Computed values

Q: What does HSE06 give for the oxygen-vacancy pair (ON–VB) in BN (F-43m) (charge -1, spin 1/2, about Cs symmetry, nucleus: B with 4 N at 1.52 to 1.59 Å, 1.52 Å from the atom with the most spin, mean of 2 alike)?
A: The ¹¹B nuclear quadrupole coupling eQV_zz/h is -0.46 MHz, the η is 0.82, the spin density integrated over the atom's Voronoi cell is -0.005 electrons, the l = 0 projected spin population in the atom's PAW sphere is -0.004 electrons and the site-projected net spin of p character (PAW sphere) is -0.011 electrons.